First-principles data

r2SCANh gives tetragonal MoZnSr2O6 a net magnetic moment of 0.0 μB/atom.
r2SCAN+U predicts that Cr3AlO6 (space group C2) has a net magnetic moment of 0.0 μB/atom.
r2SCAN meta-GGA predicts that Mn4La2Ba2O11 (space group Cmmm) has a density of 6.46 g/cm³ and a cohesive energy of 5.78 eV/atom.
r2SCAN meta-GGA gives MnTlTe2 (space group I-4m2) a density of 6.62 g/cm³, an energy above competing phases of 96 meV/atom, a cohesive energy of 2.81 eV/atom and a states at Fermi level of 0.37 per eV per atom.
r2SCAN+rVV10 gives BiMnS2I (space group R3m) a calculated least direct gap of 1.43 eV.
DFT (PBE) gives Eu2HfZrO6 (space group Fm-3m) a density of 7.75 g/cm³, an energy above competing phases of 76 meV/atom and a cohesive energy of 6.72 eV/atom.
r2SCAN meta-GGA gives Fe2BO6C (space group R32) a density of 4.10 g/cm³, an energy above competing phases of 7 meV/atom and a cohesive energy of 5.80 eV/atom.
r2SCAN+U gives SnFeF8 (space group C2/m) a net magnetic moment of 0.0 μB/atom.
r2SCAN meta-GGA gives Mg2La3SbO9 (space group P1) a calculated band gap of 4.0 eV.
HSE06 hybrid DFT predicts that α-LiNH2 has a calculated band gap of 4.9 eV.
r2SCAN meta-GGA predicts that LaNi2P2 (space group I4/mmm) has a bulk modulus of 102 GPa.
r2SCAN meta-GGA gives CrAl (space group Pm-3m) a net magnetic moment of 0.0 μB/atom.
r2SCAN+U gives tavorite-type VPO4F a density of 3.38 g/cm³ and an energy above competing phases of -3 meV/atom.
HSE06 hybrid DFT predicts that TlNaRb2F6 (space group Fm-3m) has a calculated band gap of 5.7 eV.
r2SCAN+rVV10 gives Ru2La2Cl (space group P-6m2) a density of 6.57 g/cm³, an energy above competing phases of 49 meV/atom, a cohesive energy of 5.52 eV/atom and a states at Fermi level of 0.52 per eV per atom.
DFT (PBE) predicts that BaLi2Si (space group Pmmn) has a formation energy of -0.3 eV/atom.
HSE06 hybrid DFT gives CrF2 (space group P21/c) a formation energy of -2.8 eV/atom. In experiments on it, the formation enthalpy is -181 kcal/mol (single crystal, 298 K).
r2SCAN+U predicts that PdNiF4 (space group I-4m2) has a calculated band gap of 1.9 eV.
r2SCAN+rVV10 predicts that Cu3La3Sb4 (space group I-43d) has a density of 7.63 g/cm³, an energy above competing phases of -17 meV/atom and a cohesive energy of 4.59 eV/atom.
r2SCAN meta-GGA gives Cr2CuSe2SCl (space group P3m1) (remark: the magnetic order is undecided) a net magnetic moment of 0.9 μB/atom.
HSE06+D3 predicts that CdAsO2Cl (space group P1) has a calculated band gap of 4.7 eV.
r2SCAN+D4 predicts that N3S4Cl (space group P21/m) has a formation energy of 0.3 eV/atom.
HSEsol gives Ba2ZrSnO6 (space group P-3m1) a formation energy of -2.9 eV/atom.
DFT (PBEsol) predicts that OsTcHf2 (space group Fm-3m) has a volume of 17 Å³/atom.